WC predicts that trigonal Mg8S5Se2Te (#156) has an effective mass of electrons of 0.23 m_0.